niobium zirconium oxide (NbZr$_2$O$_6$) (P$\bar{3}$m1, No. 164), +1% biaxial strain in the (11-20) plane | DFT-PBE | perpendicular strain ε$_⊥$ along the (11$\bar{2}$0) normal -1.054 %